Computed values

| Compound | System | Method | Remark | Shortest cell edge in the pseudocubic setting [Å] | Second-longest pseudocubic lattice parameter [Å] | Maximum pseudocubic lattice parameter [Å] |
|---|---|---|---|---|---|---|
| antipolar orthorhombic (Pbca) Hf0.5Zr0.5O2 doped with 3.12 cat.% Be, charge-compensated by oxygen vacancies on 1.56% of the O sites | polar-phase (001) in-plane lattice, ε∥ = -2%, this phase in its lowest-energy epitaxial orientation, single quasirandom Zr16Hf15BeO63 supercell | r2SCAN | not checked against measurements | 4.948 | 5.156 | 5.265 |
| Hf0.5Zr0.5O2 in the tetragonal P42/nmc phase with 6.25% magnesium and 6.25% tungsten substitution on the cation sublattice | fully relaxed, single Hf14Zr14Mg2W2O64 SQS | HSE06 | not checked against measurements; the tetragonal cell is distorted, and is tetragonal only on average | 5.060 | 5.066 | 5.265 |
| Gd-doped Pbcn HfO2 (6.25 cat.% Gd) with compensating O vacancies on 1.56% of O sites | polar-phase (111) in-plane lattice, ε∥ = +2%, this phase in its lowest-energy epitaxial orientation, single quasirandom Hf30Gd2O63 supercell | PBEsol | not checked against measurements | 5.038 | 5.198 | 5.499 |
| cation–anion co-doped tetragonal HfO2 (P42/nmc) with La on 3.12% of cation sites and H on 1.56% of anion sites | fully relaxed, single Hf31LaO63H SQS | PBEsol | not checked against measurements | 5.069 | 5.070 | 5.186 |
| Ce-doped orthorhombic Pbcn HfO2 with 12.5% of cation sites doped | polar-phase (001) in-plane lattice, ε∥ = -2%, this phase in its lowest-energy epitaxial orientation, single quasirandom Hf28Ce4O64 supercell | r2SCAN+rVV10 | not checked against measurements | 4.971 | 5.167 | 5.647 |
| antipolar orthorhombic (Pbca) HfO2 with Y on 6.25% of the cation sites and P on 6.25% of the cation sites | stress-free, one quasi-random Hf28Y2P2O64 cell | r2SCAN | not checked against measurements | 5.082 | 5.088 | 5.236 |
| polar orthorhombic (Pca21) Hf0.5Zr0.5O2 with La on 6.25% of the cation sites and Ta on 6.25% of the cation sites | clamped to the polar phase's (001) plane at +2% biaxial strain, in its own lowest orientation, one quasi-random Hf14Zr14La2Ta2O64 cell | r2SCAN+rVV10 | not checked against measurements | 5.019 | 5.180 | 5.378 |
| substoichiometric antipolar Pbca ZrO2 missing 1.56% of its oxygen atoms, with the vacancies uncompensated | lattice-matched to the (001) plane of the polar phase at -2% biaxial strain, in its own lowest-energy orientation, Zr32O63 supercell | PBEsol | not checked against measurements | 4.950 | 5.150 | 5.250 |
| antipolar orthorhombic (Pbca) HfO2 with Sn on 6.25% of the cation sites | clamped to the polar phase's (111) plane at 0% biaxial strain, in its own lowest orientation, one quasi-random Hf30Sn2O64 cell | PBEsol | not checked against measurements | 5.001 | 5.048 | 5.224 |
| polar orthorhombic (Pca21) Hf0.5Zr0.5O2 with Ca on 6.25% of the cation sites and compensating vacancies on 3.12% of the O sites | clamped to the polar phase's (111) plane at +2% biaxial strain, in its own lowest orientation, one quasi-random Hf15Zr15Ca2O62 cell | r2SCAN+rVV10 | not checked against measurements | 5.089 | 5.134 | 5.288 |
| Y- and Ta-codoped o-Hf0.5Zr0.5O2 (Pca2₁), Y at 6.25% and Ta at 6.25% of the cation sublattice | polar-phase (001) in-plane lattice, ε∥ = +2%, this phase in its lowest-energy epitaxial orientation, single quasirandom Hf14Zr14Y2Ta2O64 supercell | LDA | not checked against measurements | 4.939 | 5.107 | 5.306 |
| antipolar orthorhombic (Pbca) HfO2 doped with 6.25 cat.% Mg, charge-compensated by oxygen vacancies on 3.12% of the O sites | polar-phase (111) in-plane lattice, ε∥ = -2%, this phase in its lowest-energy epitaxial orientation, single quasirandom Hf30Mg2O62 supercell | LDA | not checked against measurements | 4.931 | 4.996 | 5.111 |
| polar orthorhombic (Pca21) HfO2 with Nd on 6.25% of the cation sites and compensating vacancies on 1.56% of the O sites | polar-phase (001) in-plane lattice, ε∥ = 0%, this phase in its lowest-energy epitaxial orientation, single quasirandom Hf30Nd2O63 supercell | LDA | not checked against measurements | 5.000 | 5.036 | 5.206 |
| P21/c HfO2 with 6.25% of the cations replaced by Ba, charge-balanced by O vacancies at 3.12% site concentration | polar-phase (111) in-plane lattice, ε∥ = 0%, this phase in its lowest-energy epitaxial orientation, single quasirandom Hf30Ba2O62 supercell | r2SCAN+rVV10 | not checked against measurements; the monoclinic phase is strongly distorted | 5.079 | 5.176 | 5.389 |
| P21/c-phase HfO2 with 3.12% of the cation sites taken by Al and 1.56% of the anion sites taken by H | fully relaxed, single Hf31AlO63H SQS | r2SCAN | not checked against measurements | 5.112 | 5.163 | 5.302 |
| ZrO2 in the tetragonal P42/nmc phase with 3.12% silicon and 3.12% titanium substitution on the cation sublattice | fully relaxed, single Zr30SiTiO64 SQS | LDA | not checked against measurements | 5.018 | 5.030 | 5.093 |